Computed values

monoclinic RuP4 by r2SCAN meta-GGA → electron effective mass for density of states calculations 3.07 m0, electron effective mass in the lightest direction 0.50 m0, effective electron mass m_n* in the direction of largest mass 2.52 m0, energy of the next band above the CBM at the same k-point, relative to the CBM 1.25 eV, hole density-of-states effective mass 1.65 m0, effective hole mass m_h* along the direction of smallest mass 0.41 m0
BPSe4 (I222) by r2SCAN meta-GGA → electron effective mass for density of states calculations 0.84 m0, r2SCAN conduction-band effective mass in the lightest direction 0.55 m0, effective electron mass m_n* in the direction of largest mass 1.85 m0, energy of the next band above the CBM at the same k-point, relative to the CBM 2.46 eV, hole density-of-states effective mass 2.01 m0, effective hole mass m_h* along the direction of smallest mass 0.91 m0
Sr3CdTa2O9 (P-3m1) by r2SCAN meta-GGA → electron effective mass for density of states calculations 1.03 m0, electron effective mass in the lightest direction 0.81 m0, effective electron mass m_n* in the direction of largest mass 1.95 m0, energy of the next band above the CBM at the same k-point, relative to the CBM 0.25 eV, hole density-of-states effective mass 5.91 m0, effective hole mass m_h* along the direction of smallest mass 0.87 m0
alpha-SnSe (Pnma) by r2SCAN+rVV10 → electron effective mass for density of states calculations 0.24 m0, electron effective mass in the lightest direction 0.12 m0, effective electron mass m_n* in the direction of largest mass 0.19 m0, energy of the next band above the CBM at the same k-point, relative to the CBM 0.00 eV, hole density-of-states effective mass 0.41 m0, effective hole mass m_h* along the direction of smallest mass 0.09 m0; vs experiment: hole mass 0.15 m_e (orthorhombic, density-of-states)
beta-SbO2 (C2/c) by r2SCAN meta-GGA → electron effective mass for density of states calculations 1.62 m0, electron effective mass in the lightest direction 0.49 m0, effective electron mass m_n* in the direction of largest mass 4.09 m0, energy of the next band above the CBM at the same k-point, relative to the CBM 1.33 eV, hole density-of-states effective mass 3.72 m0, effective hole mass m_h* along the direction of smallest mass 0.82 m0
Cd2AsI (I-42d) by r2SCAN+rVV10 → electron effective mass for density of states calculations 0.11 m0, electron effective mass in the lightest direction 0.11 m0, effective electron mass m_n* in the direction of largest mass 0.13 m0, energy of the next band above the CBM at the same k-point, relative to the CBM 1.70 eV, hole density-of-states effective mass 3.03 m0, effective hole mass m_h* along the direction of smallest mass 0.62 m0
HfCdTl2Se4 (C2/c) by r2SCAN+rVV10 → electron effective mass for density of states calculations 1.11 m0, electron effective mass in the lightest direction 0.32 m0, effective electron mass m_n* in the direction of largest mass 3.21 m0, energy of the next band above the CBM at the same k-point, relative to the CBM 0.63 eV, hole density-of-states effective mass 0.32 m0, effective hole mass m_h* along the direction of smallest mass 0.13 m0
BeB2CN4 (Cm) by r2SCAN+rVV10 → electron effective mass for density of states calculations 1.33 m0, electron effective mass in the lightest direction 0.49 m0, effective electron mass m_n* in the direction of largest mass 3.16 m0, energy of the next band above the CBM at the same k-point, relative to the CBM 2.09 eV, hole density-of-states effective mass 4.92 m0, effective hole mass m_h* along the direction of smallest mass 0.79 m0